Simulation summary

Q: What does GGA-PBEsol give for Zn diffusion in bulk hcp Ru (remark: the same calculation in r2SCAN missed its lab check)?
A: The Zn_Ru–V_Ru pair migration barrier is 2.23 eV.